Task: estimate the r2SCAN+rVV10 result for polar o-HfO2 with 6.25% of the cations replaced by Gd and 1.56% of the O sites left vacant as compensation ((111) epitaxial film, +1% biaxial strain, alloy modeled by one Hf30Gd2O63 SQS).
Answer: mean bond distance of Gd to its bonded neighbours 2.299 Å